Compound  Space group  Case  Method  Cubic anharmonicity of the forces at classical thermal amplitudes as a percentage of the harmonic term  Four-phonon percentage of the total scattering rate of heat-carrying phonons  Coherence contribution to lattice thermal conductivity in percent
orthorhombic Zn₄CdTe₄Se  Imm2  at 300 K  r²SCAN+rVV10  22  17  2
rhombohedral PrBa₂SbO₆  R3̄  at 300 K  r2SCAN meta-GGA  15  28  28
tetragonal SnMnSr  P4/nmm  at 600 K  r2SCAN meta-GGA  28  14  5
Co2MnAl  Fm-3m  at 300 K  r2SCAN meta-GGA  12  6  1
fergusonite terbium tantalate  -  at 300 K  r2SCAN meta-GGA  14  5  7
orthorhombic WMg₃N₄  Pmn2₁  at 600 K  r2SCAN meta-GGA  21  5  3
rhombohedral Ge₂O₃  R3̄  at 300 K  r²SCAN+rVV10  13  3  1
trigonal IrScBiO₆  P3̄1c  at 300 K  r2SCAN meta-GGA  16  12  14
PrY3S6  P21/m  at 600 K  r2SCAN meta-GGA  24  8  17
triclinic SrNaP₃O₉  P1̄  at 300 K  r2SCAN meta-GGA  13  21  24
orthorhombic GaGd₃O₆  Cmc2₁  at 300 K  r2SCAN meta-GGA  16  5  7
cubic Au₃Ho₃Sb₄  I4̄3d  at 600 K  r2SCAN meta-GGA  28  9  19
orthorhombic NiBaC₂  Amm2  at 600 K  r2SCAN meta-GGA  26  12  2
tetragonal CaCs₂H₄  I4/mmm  at 300 K  r2SCAN meta-GGA  24  12  5
trigonal Ru₂SrBa₃O₉  P3̄m1  at 300 K  r2SCAN meta-GGA  15  13  19
monoclinic BiCa₂F  P2₁/c  at 300 K  r²SCAN+rVV10  20  13  11